Relaxed structures from a DFT study of a Si vacancy near the interface of Al2O3 on 4H-SiC(0001)

They can include metastable forms and reference structures, such as a clean host or a free molecule. Learned potentials proposed many of the starting structures, and made any amorphous part.

A periodic cell (Al50C75H4O81Si74, charge -1, net moment 1 μB), relaxed in HSE06:
284
Lattice="11.0974 0 0 -0.4268 11.0892 0 0.2194 0.2714 24.2736" pbc="T T T"
C 8.156 0.803 0.121
C 10.306 3.095 0.231
C 7.292 3.754 0.209
C 4.262 4.446 0.175
C 6.462 6.664 0.222
C 0.417 8.22 0.196
C 5.561 9.633 0.187
C 0.038 0.102 0.28
C 5.154 1.529 0.316
C 3.412 7.53 0.289
C 8.654 8.92 0.261
C 2.569 10.491 0.267
C 2.195 2.348 0.366
C 1.273 5.248 0.37
C 9.442 5.99 0.424
Si 6.463 0.275 0.803
Si 8.586 2.532 0.791
Si 5.587 3.283 0.846
Si 4.718 6.202 0.772
Si 6.871 8.41 0.795
Si 0.44 1.853 0.882
Si 7.711 5.46 0.898
Si 1.682 7.03 0.867
Si 3.898 9.226 0.911
Si 0.855 9.912 0.876
Si 8.982 10.692 0.853
Si 3.469 1.086 0.982
Si 2.617 4.068 0.999
Si 9.897 7.713 0.986
Si 10.689 4.755 1.058
C 6.451 0.321 2.719
C 8.582 2.546 2.719
C 5.584 3.295 2.748
C 4.717 6.248 2.705
C 6.888 8.46 2.711
C 9.009 10.691 2.749
C 3.455 1.083 2.825
C 0.476 1.827 2.774
C 2.6 4.049 2.845
C 7.714 5.494 2.781
C 1.732 6.992 2.771
C 9.867 7.729 2.838
C 3.871 9.232 2.78
C 0.898 9.949 2.767
C 10.702 4.766 2.885
Si 1.739 0.582 3.416
Si 9.853 1.329 3.388
Si 6.875 2.055 3.359
Si 3.895 2.815 3.436
Si 8.979 4.262 3.428
Si 6 5.024 3.386
Si 3.028 5.786 3.414
Si 8.146 7.227 3.399
Si 5.166 7.974 3.356
Si 2.167 8.717 3.409
Si 10.286 9.465 3.412
Si 7.301 10.189 3.368
Si 4.327 10.938 3.412
Si 0.894 3.536 3.461
Si 0.045 6.505 3.461
C 1.744 0.589 5.3
C 9.856 1.34 5.282
C 6.869 2.073 5.26
C 3.887 2.814 5.316
C 0.897 3.546 5.333
C 8.992 4.289 5.307
C 6.004 5.038 5.28
C 3.028 5.782 5.303
C 0.044 6.509 5.332
C 8.147 7.245 5.285
C 5.16 7.988 5.261
C 2.169 8.723 5.297
C 10.291 9.473 5.296
C 7.299 10.203 5.262
C 4.314 10.946 5.293
Si 6.45 0.351 5.898
Si 3.454 1.082 5.927
Si 0.465 1.818 5.935
Si 8.567 2.569 5.913
Si 5.601 3.314 5.916
Si 2.607 4.054 5.94
Si 10.706 4.782 5.944
Si 7.713 5.527 5.922
Si 4.734 6.273 5.922
Si 1.749 7.003 5.949
Si 9.853 7.748 5.924
Si 6.87 8.481 5.891
Si 3.876 9.221 5.913
Si 0.899 9.956 5.938
Si 9.006 10.7 5.904
C 6.448 0.361 7.785
C 3.452 1.089 7.802
C 0.47 1.823 7.81
C 8.566 2.585 7.786
C 5.609 3.328 7.795
C 2.608 4.062 7.816
C 10.706 4.791 7.82
C 7.719 5.546 7.805
C 4.733 6.284 7.807
C 1.745 7.003 7.829
C 9.852 7.758 7.8
C 6.87 8.494 7.762
C 3.866 9.234 7.797
C 0.905 9.955 7.823
C 9.01 10.706 7.777
Si 8.155 0.853 8.401
Si 5.168 1.595 8.413
Si 2.184 2.334 8.441
Si 10.276 3.055 8.428
Si 4.322 4.551 8.444
Si 9.425 6.04 8.444
Si 6.44 6.786 8.434
Si 8.566 8.992 8.419
Si 5.587 9.724 8.387
Si 10.719 11.181 8.443
Si 7.308 3.831 8.46
Si 1.315 5.277 8.47
Si 3.449 7.514 8.458
Si 0.46 8.233 8.456
Si 2.602 10.471 8.488
C 8.332 0.911 10.225
C 5.047 1.735 10.234
C 5.539 9.565 10.208
C 2.181 2.358 10.315
C 10.276 3.055 10.297
C 4.329 4.564 10.333
C 9.429 6.061 10.316
C 6.436 6.81 10.318
C 0.452 8.22 10.345
C 8.563 9.002 10.308
C 10.742 11.163 10.33
C 7.331 3.873 10.383
C 1.302 5.268 10.376
C 3.423 7.52 10.351
C 2.596 10.49 10.426
Si 0.48 1.828 10.883
Si 8.573 2.578 10.929
Si 5.641 3.333 10.946
Si 4.735 6.304 10.936
Si 6.866 8.537 10.938
Si 9.012 10.711 10.926
Si 3.469 1.163 11.034
Si 2.62 4.069 10.953
Si 10.654 4.778 10.953
Si 7.738 5.645 11.017
Si 1.725 6.987 10.969
Si 9.829 7.772 10.954
Si 3.894 9.255 10.973
Si 0.894 9.914 11.009
H 0.515 1.791 12.354
H 4.74 6.289 12.423
O 10.43 4.679 12.526
O 3.484 1.491 12.607
O 8.55 2.447 12.582
O 5.671 3.252 12.589
O 2.789 4.131 12.617
O 7.765 5.99 12.604
O 1.763 6.934 12.616
O 9.641 7.94 12.604
O 6.795 8.652 12.62
O 4.151 9.293 12.571
O 0.807 9.624 12.646
O 9.098 10.733 12.558
O 6.511 0.556 12.792
Al 5.613 10.066 13.204
Al 4.128 2.891 13.52
Al 8.029 7.512 13.556
Al 6.895 2.104 13.657
Al 9.422 3.889 13.725
Al 10.132 9.385 13.72
Al 9.629 0.961 13.82
Al 1.769 8.315 13.815
Al 2.565 5.299 14.001
O 10.463 2.502 14.163
O 10.546 11.018 14.441
O 7.784 3.707 14.55
O 8.58 8.962 14.624
O 2.548 9.79 14.607
O 5.218 2.024 14.689
O 3.945 4.342 14.748
O 8.122 0.991 14.777
O 2.777 6.941 14.762
O 0.258 8.473 14.823
Al 1.176 10.968 14.862
O 1.289 4.438 15.023
O 5.419 10.1 15.049
O 2.084 1.556 15.066
O 9.81 5.096 15.077
Al 0.778 2.69 15.163
O 7.678 6.793 15.231
Al 8.003 5.076 15.667
Al 6.734 11.121 15.837
Al 3.854 9.483 15.854
Al 0.154 5.399 16.011
Al 4.695 1.372 16.188
Al 8.142 8.35 16.246
Al 4.456 4.315 16.424
Al 2.852 7.069 16.518
O 0.604 10.523 16.608
O 10.96 2.282 16.696
O 0.991 6.767 16.736
Al 0.371 8.507 16.662
O 6.225 4.31 16.766
O 4.55 7.887 16.754
O 3.533 10.988 16.824
O 6.346 1.277 16.913
O 2.332 8.756 16.89
O 7.414 9.974 16.98
O 4.036 2.717 17.166
O 9.686 8.376 17.175
O 8.867 4.998 17.32
O 3.266 5.45 17.294
Al 0.278 0.799 17.54
Al 6.832 2.864 17.657
O 0.323 4.603 17.659
O 7.28 7.394 17.714
Al 2.03 10.369 17.743
Al 10.011 3.484 17.761
O 8.508 2.527 18.067
Al 5.612 7.72 18.161
O 1.905 0.999 18.304
Al 8.628 6.414 18.349
Al 1.846 5.142 18.398
Al 3.254 2.083 18.603
O 0.552 8.966 18.64
O 9.71 11.171 18.59
Al 7.101 10.247 18.724
O 5.529 9.405 18.894
Al 9.885 9.004 18.985
O 2.333 3.508 19.215
O 10.564 2.618 19.305
O 6.159 3.402 19.349
O 2.712 9.935 19.287
Al 9.149 1.4 19.399
O 9.791 7.18 19.428
O 4.583 1.132 19.479
O 5.341 6.411 19.496
O 7.354 0.752 19.579
O 8.192 9.266 19.649
O 1.692 6.393 19.686
Al 4.304 10.412 19.669
O 8.108 5.471 19.773
Al 1.78 8.394 19.816
Al 6.454 5.062 19.924
Al 0.96 2.842 20.139
Al 5.916 1.998 20.44
O 3.356 8.095 20.629
Al 9.405 6.261 20.928
O 1.499 1.354 21.028
Al 4.423 6.857 21.026
O 10.203 9.648 21.005
O 9.592 1.094 21.209
O 0.666 4.177 21.221
Al 1.498 5.804 21.425
Al 8.5 9.162 21.439
O 4.495 10.292 21.433
O 1.367 9.097 21.508
Al 10.716 11.321 21.491
O 4.404 2.536 21.598
O 3.416 5.457 21.607
O 11.01 6.834 21.734
O 8.27 7.371 21.735
O 7.189 2.314 21.793
O 6.421 5.115 21.774
O 5.709 7.842 21.843
O 9.229 4.683 22.025
Al 3.013 9.319 22.043
O 7.238 10.326 21.989
Al 2.961 1.442 22.123
Al 8.235 0.914 22.382
Al 7.639 3.937 22.514
Al -0.024 8.53 22.503
Al 5.719 9.558 22.5
Al 3.941 4.056 22.614
Al 6.862 6.756 22.567
Al 10.825 4.236 22.754
O 2.755 10.969 23.04
O 0.387 0.374 23.141
O 9.335 9.146 23.143
O 2.601 2.818 23.184
O 1.219 5.278 23.234
O 3.543 8.088 23.158
H 5.348 1.792 23.497
H 9.716 6.312 23.611

A periodic cell (Al50C75H4O81Si74, charge -1, net moment 3 μB), relaxed in HSE06:
284
Lattice="11.0974 0 0 -0.4268 11.0892 0 0.2194 0.2714 24.2736" pbc="T T T"
C 8.161 0.805 0.123
C 10.311 3.097 0.233
C 7.297 3.757 0.211
C 4.268 4.449 0.177
C 6.467 6.667 0.224
C 0.422 8.222 0.197
C 5.567 9.636 0.188
C 0.043 0.104 0.281
C 5.159 1.533 0.318
C 3.417 7.532 0.291
C 8.659 8.922 0.263
C 2.574 10.493 0.268
C 2.2 2.35 0.366
C 1.278 5.251 0.371
C 9.447 5.992 0.426
Si 6.468 0.278 0.804
Si 8.591 2.534 0.793
Si 5.592 3.286 0.849
Si 4.723 6.205 0.773
Si 6.877 8.413 0.797
Si 0.446 1.855 0.884
Si 7.717 5.462 0.9
Si 1.688 7.033 0.868
Si 3.904 9.228 0.912
Si 0.86 9.914 0.877
Si 8.987 10.694 0.855
Si 3.474 1.088 0.984
Si 2.622 4.07 1
Si 9.902 7.715 0.987
Si 10.694 4.758 1.059
C 6.456 0.323 2.72
C 8.587 2.547 2.721
C 4.722 6.251 2.706
C 6.893 8.463 2.713
C 3.46 1.085 2.827
C 0.481 1.83 2.775
C 5.59 3.297 2.751
C 2.606 4.051 2.846
C 7.72 5.496 2.783
C 1.737 6.994 2.772
C 9.872 7.731 2.839
C 3.876 9.235 2.782
C 0.903 9.951 2.768
C 9.014 10.693 2.751
C 10.707 4.768 2.886
Si 1.744 0.584 3.417
Si 9.858 1.331 3.39
Si 6.88 2.057 3.362
Si 3.9 2.817 3.438
Si 8.984 4.264 3.429
Si 6.006 5.026 3.388
Si 3.034 5.788 3.416
Si 8.151 7.229 3.401
Si 5.171 7.977 3.358
Si 2.172 8.72 3.41
Si 10.292 9.467 3.413
Si 7.305 10.192 3.371
Si 4.333 10.941 3.414
Si 0.899 3.538 3.463
Si 0.05 6.507 3.462
C 1.749 0.591 5.301
C 9.861 1.341 5.283
C 6.873 2.075 5.264
C 3.892 2.817 5.318
C 0.903 3.548 5.335
C 8.997 4.29 5.309
C 6.01 5.041 5.282
C 3.033 5.784 5.304
C 0.05 6.511 5.333
C 8.153 7.246 5.286
C 5.165 7.991 5.263
C 2.175 8.725 5.298
C 10.296 9.474 5.297
C 7.303 10.206 5.266
C 4.32 10.949 5.296
Si 6.454 0.354 5.906
Si 3.458 1.085 5.929
Si 0.469 1.82 5.937
Si 8.572 2.57 5.915
Si 5.606 3.317 5.918
Si 2.612 4.056 5.942
Si 10.711 4.784 5.945
Si 7.718 5.529 5.924
Si 4.739 6.276 5.923
Si 1.754 7.006 5.95
Si 9.859 7.749 5.926
Si 6.876 8.482 5.893
Si 3.881 9.223 5.915
Si 0.905 9.958 5.939
Si 9.012 10.702 5.905
C 6.451 0.365 7.797
C 3.455 1.093 7.803
C 0.474 1.825 7.811
C 8.571 2.586 7.788
C 5.613 3.332 7.796
C 2.613 4.065 7.819
C 10.711 4.792 7.821
C 7.724 5.547 7.806
C 4.738 6.287 7.808
C 1.75 7.005 7.83
C 9.858 7.759 7.801
C 6.877 8.494 7.763
C 3.872 9.236 7.798
C 0.912 9.957 7.824
C 9.017 10.706 7.778
Si 8.164 0.853 8.403
Si 5.167 1.603 8.418
Si 2.187 2.337 8.444
Si 10.28 3.057 8.43
Si 4.327 4.556 8.446
Si 9.431 6.04 8.445
Si 6.446 6.786 8.435
Si 8.573 8.992 8.42
Si 5.594 9.722 8.39
Si 10.726 11.182 8.444
Si 7.312 3.832 8.462
Si 1.32 5.279 8.471
Si 3.454 7.517 8.459
Si 0.466 8.235 8.458
Si 2.608 10.474 8.489
C 8.357 0.909 10.225
C 5.026 1.763 10.233
C 5.547 9.547 10.209
C 2.177 2.364 10.318
C 10.278 3.058 10.298
C 4.33 4.575 10.336
C 9.434 6.062 10.318
C 6.443 6.806 10.32
C 0.458 8.223 10.346
C 8.571 9.002 10.309
C 10.753 11.163 10.331
C 7.333 3.871 10.385
C 1.305 5.272 10.377
C 3.427 7.525 10.352
C 2.606 10.496 10.428
Si 0.481 1.831 10.885
Si 8.576 2.579 10.931
Si 5.636 3.345 10.947
Si 4.739 6.31 10.938
Si 6.875 8.53 10.94
Si 9.027 10.709 10.926
Si 3.465 1.173 11.036
Si 2.622 4.074 10.955
Si 10.658 4.78 10.954
Si 7.743 5.642 11.019
Si 1.73 6.99 10.97
Si 9.836 7.773 10.956
Si 3.899 9.257 10.975
Si 0.905 9.917 11.01
H 0.511 1.793 12.356
H 4.745 6.296 12.426
O 10.435 4.679 12.528
O 3.482 1.494 12.611
O 8.553 2.448 12.583
O 5.673 3.257 12.591
O 2.793 4.135 12.619
O 7.772 5.988 12.606
O 1.768 6.937 12.617
O 9.648 7.94 12.606
O 6.803 8.651 12.621
O 4.156 9.293 12.573
O 0.816 9.628 12.648
O 9.106 10.731 12.559
O 6.511 0.558 12.768
Al 5.62 10.067 13.198
Al 4.131 2.893 13.521
Al 8.035 7.511 13.558
Al 6.897 2.106 13.65
Al 9.426 3.891 13.727
Al 10.137 9.386 13.721
Al 9.633 0.962 13.818
Al 1.776 8.317 13.816
Al 2.57 5.3 14.004
O 10.465 2.503 14.167
O 10.549 11.02 14.444
O 7.789 3.708 14.552
O 8.586 8.962 14.625
O 2.554 9.792 14.609
O 5.225 2.02 14.684
O 8.118 0.986 14.764
O 3.95 4.341 14.751
O 2.783 6.942 14.763
O 0.265 8.476 14.825
Al 1.181 10.968 14.862
O 1.294 4.439 15.026
O 5.425 10.106 15.043
O 2.087 1.557 15.068
O 9.815 5.099 15.079
Al 0.782 2.691 15.166
O 7.683 6.794 15.232
Al 8.008 5.076 15.669
Al 6.739 11.123 15.838
Al 3.862 9.485 15.853
Al 0.159 5.401 16.014
Al 4.702 1.374 16.186
Al 8.147 8.351 16.247
Al 4.462 4.318 16.426
Al 2.859 7.072 16.52
O 0.61 10.523 16.609
O 10.964 2.283 16.698
O 0.997 6.769 16.738
Al 0.377 8.509 16.664
O 6.231 4.312 16.767
O 4.557 7.891 16.753
O 3.541 10.99 16.824
O 6.353 1.28 16.912
O 2.339 8.758 16.891
O 7.42 9.976 16.981
O 4.043 2.718 17.166
O 9.691 8.377 17.177
O 8.872 4.999 17.321
O 3.273 5.453 17.296
Al 0.285 0.8 17.541
Al 6.838 2.866 17.659
O 0.329 4.605 17.661
O 7.286 7.396 17.715
Al 2.038 10.371 17.743
Al 10.016 3.486 17.764
O 8.514 2.528 18.068
Al 5.617 7.722 18.162
O 1.912 1.001 18.304
Al 1.852 5.145 18.399
Al 8.633 6.416 18.351
Al 3.26 2.085 18.603
O 0.558 8.966 18.641
O 9.716 11.173 18.591
Al 7.107 10.249 18.725
O 5.535 9.407 18.895
Al 9.892 9.004 18.988
O 2.339 3.51 19.216
O 10.569 2.621 19.308
O 2.718 9.938 19.288
Al 9.155 1.402 19.4
O 6.165 3.404 19.351
O 9.797 7.181 19.429
O 4.589 1.134 19.479
O 5.347 6.412 19.496
O 7.359 0.754 19.58
O 1.699 6.395 19.688
O 8.198 9.268 19.65
Al 4.31 10.414 19.67
O 8.113 5.474 19.774
Al 1.786 8.395 19.817
Al 6.46 5.064 19.925
Al 0.966 2.844 20.14
Al 5.92 2.001 20.442
O 3.363 8.097 20.63
Al 9.411 6.263 20.929
O 1.505 1.355 21.028
Al 4.429 6.859 21.026
O 10.209 9.649 21.006
O 9.597 1.096 21.21
O 0.672 4.179 21.223
Al 1.504 5.805 21.427
Al 8.505 9.164 21.441
O 4.501 10.294 21.434
O 1.373 9.097 21.509
Al 10.721 11.323 21.492
O 4.411 2.537 21.6
O 3.423 5.458 21.609
O 11.015 6.835 21.735
O 8.276 7.373 21.736
O 7.194 2.316 21.794
O 6.426 5.117 21.776
O 5.715 7.844 21.844
O 9.235 4.684 22.026
Al 3.019 9.321 22.044
O 7.244 10.327 21.99
Al 2.967 1.443 22.124
Al 8.24 0.915 22.383
Al 7.645 3.938 22.516
Al -0.019 8.531 22.503
Al 5.725 9.559 22.501
Al 3.949 4.057 22.617
Al 6.868 6.758 22.569
Al 10.831 4.238 22.755
O 2.76 10.97 23.041
O 0.392 0.377 23.143
O 9.341 9.149 23.145
O 2.608 2.821 23.184
O 1.225 5.28 23.235
O 3.55 8.091 23.159
H 5.351 1.802 23.498
H 9.721 6.313 23.612

A periodic cell (Al50C75H4O81Si74, charge -2, net moment 2 μB), relaxed in HSE06:
284
Lattice="11.0974 0 0 -0.4268 11.0892 0 0.2194 0.2714 24.2736" pbc="T T T"
C 8.161 0.805 0.121
C 10.312 3.097 0.231
C 7.297 3.757 0.21
C 4.267 4.45 0.177
C 6.467 6.666 0.223
C 0.421 8.222 0.197
C 5.566 9.636 0.186
C 0.042 0.104 0.281
C 5.159 1.534 0.316
C 3.416 7.533 0.289
C 8.658 8.921 0.263
C 2.573 10.494 0.267
C 2.2 2.351 0.366
C 1.278 5.252 0.372
C 9.447 5.992 0.426
Si 6.467 0.278 0.806
Si 8.591 2.534 0.795
Si 4.723 6.205 0.777
Si 6.876 8.412 0.8
Si 0.446 1.855 0.886
Si 5.592 3.286 0.852
Si 7.716 5.462 0.903
Si 1.687 7.034 0.872
Si 3.903 9.228 0.914
Si 0.859 9.914 0.88
Si 8.987 10.694 0.858
Si 3.474 1.088 0.984
Si 2.621 4.071 1.003
Si 9.901 7.715 0.991
Si 10.694 4.758 1.062
C 6.456 0.323 2.718
C 8.589 2.547 2.719
C 5.589 3.297 2.749
C 4.723 6.251 2.707
C 6.893 8.461 2.713
C 9.014 10.692 2.75
C 3.46 1.084 2.825
C 0.481 1.828 2.775
C 2.606 4.051 2.846
C 7.72 5.495 2.783
C 1.738 6.994 2.774
C 9.872 7.73 2.84
C 3.876 9.233 2.78
C 0.904 9.95 2.769
C 10.708 4.767 2.887
Si 1.744 0.583 3.422
Si 9.858 1.329 3.394
Si 6.881 2.057 3.364
Si 3.901 2.816 3.442
Si 8.984 4.263 3.435
Si 6.006 5.026 3.393
Si 3.034 5.787 3.421
Si 8.15 7.229 3.408
Si 5.172 7.977 3.365
Si 2.174 8.719 3.418
Si 10.292 9.466 3.419
Si 7.306 10.19 3.375
Si 4.332 10.939 3.417
Si 0.9 3.537 3.467
Si 0.051 6.506 3.468
C 1.75 0.589 5.302
C 9.861 1.339 5.284
C 6.875 2.075 5.257
C 3.894 2.814 5.317
C 0.904 3.545 5.336
C 8.998 4.288 5.311
C 6.01 5.039 5.283
C 3.035 5.782 5.306
C 0.052 6.508 5.336
C 8.152 7.246 5.29
C 5.167 7.99 5.266
C 2.179 8.724 5.302
C 10.297 9.472 5.298
C 7.304 10.203 5.262
C 4.32 10.946 5.292
Si 6.455 0.352 5.907
Si 3.461 1.081 5.936
Si 0.47 1.816 5.943
Si 8.571 2.566 5.922
Si 5.609 3.313 5.925
Si 2.615 4.053 5.947
Si 7.718 5.528 5.932
Si 4.742 6.275 5.933
Si 9.86 7.747 5.933
Si 6.875 8.485 5.911
Si 3.887 9.225 5.933
Si 0.906 9.955 5.947
Si 9.009 10.699 5.912
Si 10.712 4.781 5.952
Si 1.758 7.004 5.958
C 6.452 0.362 7.773
C 3.458 1.088 7.802
C 0.475 1.819 7.813
C 8.57 2.579 7.791
C 5.615 3.326 7.797
C 2.615 4.059 7.819
C 10.712 4.786 7.824
C 7.725 5.544 7.81
C 4.741 6.285 7.812
C 1.755 7.002 7.833
C 9.862 7.754 7.804
C 6.876 8.499 7.774
C 3.88 9.239 7.809
C 0.912 9.952 7.827
C 9.015 10.701 7.779
Si 8.15 0.841 8.418
Si 5.178 1.587 8.427
Si 2.192 2.329 8.447
Si 10.278 3.048 8.436
Si 8.57 8.989 8.426
Si 7.314 3.826 8.467
Si 4.332 4.55 8.45
Si 1.324 5.275 8.474
Si 9.431 6.036 8.45
Si 6.448 6.79 8.451
Si 3.462 7.52 8.473
Si 0.469 8.229 8.464
Si 5.601 9.738 8.459
Si 2.613 10.47 8.497
Si 10.722 11.175 8.45
C 8.317 0.885 10.232
C 5.051 1.733 10.236
C 2.179 2.352 10.318
C 10.275 3.047 10.303
C 4.335 4.564 10.335
C 9.437 6.052 10.32
C 6.451 6.796 10.332
C 8.571 8.989 10.308
C 5.577 9.655 10.251
C 10.748 11.152 10.334
C 7.339 3.862 10.387
C 1.307 5.262 10.375
C 3.429 7.52 10.36
C 0.463 8.21 10.352
C 2.607 10.487 10.427
Si 0.481 1.819 10.883
Si 8.568 2.552 10.925
Si 5.644 3.321 10.94
Si 2.626 4.062 10.945
Si 4.744 6.305 10.937
Si 6.836 8.562 10.912
Si 9.005 10.703 10.919
Si 3.485 1.162 11.029
Si 10.661 4.77 10.951
Si 7.742 5.635 11.023
Si 1.742 6.978 10.971
Si 9.832 7.768 10.952
Si 3.952 9.269 10.953
Si 0.912 9.91 11.003
H 0.515 1.781 12.354
H 4.74 6.277 12.426
O 10.455 4.68 12.529
O 3.491 1.501 12.606
O 8.562 2.45 12.588
O 5.679 3.264 12.589
O 2.79 4.131 12.612
O 7.79 5.971 12.616
O 1.779 6.906 12.629
O 9.649 7.939 12.605
O 6.799 8.642 12.616
O 4.137 9.276 12.575
O 0.824 9.616 12.645
O 9.108 10.731 12.557
O 6.521 0.578 12.889
Al 5.615 10.066 13.16
Al 4.13 2.914 13.507
Al 8.027 7.522 13.537
Al 6.9 2.135 13.677
Al 9.428 3.894 13.71
Al 10.139 9.392 13.706
Al 9.634 0.971 13.812
Al 1.79 8.334 13.799
Al 2.563 5.341 13.964
O 10.473 2.513 14.164
O 10.559 11.026 14.434
O 7.791 3.716 14.554
O 8.591 8.97 14.62
O 2.551 9.809 14.615
O 5.209 2.078 14.709
O 3.942 4.38 14.733
O 8.164 1.016 14.816
O 2.79 6.97 14.764
O 0.271 8.477 14.817
Al 1.182 10.981 14.855
O 1.299 4.457 15.014
O 5.419 10.092 15.044
O 2.088 1.566 15.082
O 9.816 5.106 15.074
Al 0.788 2.708 15.156
O 7.682 6.806 15.229
Al 8.018 5.092 15.653
Al 3.864 9.492 15.844
Al 6.736 11.119 15.808
Al 0.164 5.411 16
Al 4.693 1.38 16.185
Al 8.147 8.359 16.234
Al 4.455 4.319 16.404
Al 2.861 7.078 16.517
Al 0.38 8.515 16.647
O 0.608 10.527 16.608
O 10.968 2.295 16.696
O 0.998 6.774 16.739
O 6.219 4.316 16.768
O 4.553 7.893 16.763
O 3.538 10.994 16.83
O 6.346 1.276 16.907
O 2.336 8.762 16.895
O 7.413 9.977 16.972
O 4.034 2.725 17.168
O 9.692 8.383 17.171
O 8.866 5.004 17.315
O 3.269 5.456 17.293
Al 0.283 0.806 17.527
Al 6.832 2.866 17.641
O 0.322 4.614 17.654
O 7.286 7.402 17.717
Al 2.035 10.374 17.74
Al 10.012 3.493 17.752
O 8.508 2.535 18.064
Al 5.618 7.726 18.16
O 1.905 1.005 18.306
Al 8.629 6.417 18.344
Al 1.846 5.153 18.388
Al 3.253 2.091 18.599
O 0.554 8.972 18.644
O 9.715 11.186 18.585
Al 7.105 10.256 18.712
O 5.536 9.41 18.899
Al 9.888 9.004 18.972
O 2.332 3.516 19.214
O 10.56 2.636 19.308
O 6.165 3.404 19.347
O 2.714 9.944 19.291
Al 9.152 1.411 19.393
O 9.791 7.184 19.424
O 4.584 1.137 19.481
O 5.348 6.415 19.498
O 7.356 0.759 19.579
O 8.201 9.28 19.645
O 1.695 6.397 19.688
Al 4.308 10.418 19.666
O 8.114 5.474 19.771
Al 1.784 8.399 19.814
Al 6.459 5.064 19.919
Al 0.96 2.849 20.135
Al 5.923 2 20.433
O 3.363 8.098 20.626
Al 9.407 6.266 20.925
O 1.5 1.361 21.029
Al 4.428 6.86 21.025
O 10.209 9.655 21.011
O 9.595 1.101 21.207
O 0.67 4.181 21.225
Al 1.501 5.808 21.425
Al 8.506 9.168 21.435
O 4.5 10.294 21.432
Al 11.145 0.239 21.491
O 1.372 9.092 21.509
O 4.41 2.54 21.599
O 3.421 5.46 21.608
O 11.01 6.837 21.733
O 8.272 7.377 21.729
O 7.193 2.318 21.793
O 6.426 5.119 21.773
O 5.713 7.846 21.845
O 9.232 4.688 22.026
Al 3.019 9.321 22.042
O 7.243 10.33 21.987
Al 2.966 1.447 22.122
Al 8.239 0.918 22.382
Al 7.642 3.94 22.516
Al -0.022 8.534 22.504
Al 5.725 9.561 22.501
Al 3.948 4.058 22.618
Al 6.867 6.76 22.568
Al 10.828 4.243 22.757
O 2.756 10.972 23.038
O 0.388 0.376 23.142
O 9.337 9.145 23.145
O 2.605 2.823 23.183
O 1.222 5.285 23.235
O 3.546 8.089 23.157
H 5.352 1.807 23.497
H 9.721 6.315 23.612
